First-principles data

When a neutral Sc monovacancy in wolframite-type scandium tantalate (Sc-rich) is calculated with DFT-r2SCAN, the unrelaxed formation energy is 16.65 eV and the change of net moment is 1 μB. When a Si-on-P substitution in silver cadmium phosphide (Ag2Cd3P10) [#160] (site 3a at 0 0 0.53) is calculated with r2SCAN with HSE06 band edges, the emission width at 300 K (electron capture at charge 0) is 0.23 eV. When the (110) surface of Ni2ZrAl [Fm-3m] (ending in Ni2ZrAl over Ni2ZrAl) is calculated with DFT-r2SCAN, the outer atoms move out from slab middle (Ni) is -0.15 Å, the outer atoms move out from slab middle (Zr) is 0.16 Å and the outer atoms move out from slab middle (Al) is -0.06 Å. We ran DFT-HSE06 on O on N's site next to Ti on Al's site in wurtzite AlN [P63mc] and found that its transition level above valence band (+2/+1) is 2.50 eV, its transition level below conduction band (+2/+1) is 3.10 eV, its transition level above valence band (+1/0) is 4.05 eV, its transition level below conduction band (+1/0) is 1.55 eV, its transition level above valence band (0/-1) is 5.29 eV and its transition level below conduction band (0/-1) is 0.31 eV. When the (001) surface of HgWO4 [C2/c] (ending in half a plane of Hg over 2 O, from the bulk band edges) is calculated with DFT-HSE06, the ionization potential is 8.01 eV. When Cu in an interstitial position in indium(III) bromide (InBr3) [#148] is calculated with r2SCAN+rVV10 with HSE06 band edges (remark: further charges may be stable), the emission width at 300 K (electron capture at charge +2) is 0.42 eV. When the Ga-Zn pair (Ga_i–Zn_Ga) in β-gallium oxide is calculated with PBE0, the binding energy (positive if they attract) (Zn_Ga(-1) + Ga_i(+3) → Zn_Ga–Ga_i(+2)) is 2.22 eV. When a B monovacancy in Pb4O(BO3)(PO4) [#14] (in the growth that favours it most) is calculated with r2SCAN with HSE06 band edges, the formation energy with Fermi level in mid gap is 1.71 eV. We ran DFT-HSE06 on zirconium molybdate (ZrMo2O8) [#164] and found that its theoretical layer band gap is 4.76 eV. We ran DFT-r2SCAN on a (10-2)-oriented surface of strontium zinc vanadium oxide (SrZnV2O7) [#14] (O-terminated, with O and O beneath, from the bulk band edges) and found that its electron affinity is 4.52 eV. When a (111)-oriented surface of cubic double perovskite SFMO (terminated by a half-occupied layer of Fe, with SrO3 beneath) is calculated with DFT-r2SCAN, the outer atoms move out from slab middle (Fe) is -0.48 Å. We ran r2SCAN+rVV10 on the (010) surface of Mg2CdSe3 [Cc] (ending in MgCdSe2 over Mg2Se2) and found that its tensile surface stress averaged over directions is 0.1 N/m. When the F-Si pair (F_i–Si_Hf) in monoclinic hafnium oxide [#14] is calculated with DFT-r2SCAN (remark: some electrons of Si_Hf–F_i(-3) may be the host's own; Si_Hf–F_i can rearrange into a lower defect), the metastable transition level above valence band (-2/-3) is 4.40 eV. When a (001)-oriented surface of mercury cadmium zinc selenide (Hg2Cd2ZnSe5) [#119] (terminated by a half-occupied layer of Hg, with Se and Cd beneath, from the bulk band edges) is calculated with r2SCAN+rVV10, the ionization potential is 5.42 eV. When interstitial Te in Ge(TeO3)2 [P21/c] is calculated with r2SCAN with HSE06 band edges (remark: further charges may be stable), the unpaired electrons (charge +4) is 0.00, the unpaired electrons (charge +2) is 0.00, the unpaired electrons (charge +1) is 1, the unpaired electrons (charge 0) is 0.00 and the unpaired electrons (charge -2) is 0.00. We ran DFT-r2SCAN on a (110)-oriented surface of SbP2O6 [#63] (SbO-terminated, with O beneath) and found that its surface energy is 0.44 J/m².